Computed values

crystal & space group & system & functional & result \\
\hline
V5Ru4Ir & P4/mmm & 193Ir Mössbauer spectrum & r²SCAN & isomer shift at Ir nuclei with respect to a metallic Ir absorber 1.00 mm/s \\
IrFe$_{4}$Ta & No. 216 & 193Ir Mössbauer spectroscopy & r²SCAN & isomer shift at Ir nuclei with respect to a metallic Ir absorber 0.29 mm/s; iridium quadrupole splitting Δ 0.00 mm/s \\
AgIrLa$_{2}$C & No. 123 & 193Ir Mössbauer spectroscopy & r²SCAN & isomer shift at Ir nuclei with respect to a metallic Ir absorber 1.58 mm/s \\
IrRuY$_{2}$ & No. 225 & 193Ir Mössbauer spectroscopy & r²SCAN & isomer shift at Ir nuclei with respect to a metallic Ir absorber 1.35 mm/s; iridium quadrupole splitting Δ 0.00 mm/s \\
Ir$_{2}$TaHf & No. 123 & 193Ir Mössbauer spectroscopy & r²SCAN & isomer shift at Ir nuclei with respect to a metallic Ir absorber 0.97 mm/s \\
In$_{2}$IrBa$_{3}$ & No. 15 & 193Ir Mössbauer spectroscopy & r²SCAN & isomer shift at Ir nuclei with respect to a metallic Ir absorber 1.19 mm/s \\
Ir$_{2}$Nb$_{2}$Y & No. 139 & 193Ir Mössbauer spectroscopy & r²SCAN & isomer shift at Ir nuclei with respect to a metallic Ir absorber 2.76 mm/s \\
Y2Ni3IrGe4 & P-4m2 & 193Ir Mössbauer spectrum & r²SCAN & isomer shift at Ir nuclei with respect to a metallic Ir absorber -0.04 mm/s \\
Ga$_{7}$IrLa$_{2}$ & No. 115 & 193Ir Mössbauer spectroscopy & r²SCAN & isomer shift at Ir nuclei with respect to a metallic Ir absorber -0.19 mm/s \\
Ir$_{2}$Fe & No. 164 & 193Ir Mössbauer spectroscopy & r²SCAN & isomer shift at Ir nuclei with respect to a metallic Ir absorber 0.33 mm/s \\
RhIrO4 & Cmmm & 193Ir Mössbauer spectrum & r²SCAN & isomer shift at Ir nuclei with respect to a metallic Ir absorber -0.41 mm/s \\
Ga$_{4}$AgIrSc$_{2}$ & No. 38 & 193Ir Mössbauer spectroscopy & r²SCAN & isomer shift at Ir nuclei with respect to a metallic Ir absorber 0.09 mm/s \\
InIrGe & No. 62 & 193Ir Mössbauer spectroscopy & r²SCAN & isomer shift at Ir nuclei with respect to a metallic Ir absorber 0.06 mm/s \\
Ga$_{3}$IrLa$_{3}$Ge$_{2}$ & No. 189 & 193Ir Mössbauer spectroscopy & r²SCAN & isomer shift at Ir nuclei with respect to a metallic Ir absorber 0.40 mm/s \\
IrRu$_{5}$V$_{4}$ & No. 12 & 193Ir Mössbauer spectroscopy & r²SCAN & isomer shift at Ir nuclei with respect to a metallic Ir absorber 1.44 mm/s \\
YbIrGe & Pnma & 193Ir Mössbauer spectrum & r²SCAN & isomer shift at Ir nuclei with respect to a metallic Ir absorber 0.09 mm/s \\